At the r2SCAN+rVV10 level, a-Si$_{0.7}$Ba$_{0.2}$Y$_{0.1}$O$_{1.361}$N$_{0.259}$ (remark: a learned potential made the glass) shows a mass density (ρ) of 3.56 g/cc.
At the r2SCAN+rVV10 level, a-Ge$_{20}$As$_{40}$Te$_{40}$ (remark: a learned potential made the glass) shows a mass density (ρ) of 5.182 g/cc, a Young's modulus E of 23.503 GPa, an average number of nearest neighbors per atom of 2.810, a mean bond length of 2.580 Å and a formation energy per atom of 0.082 eV per atom.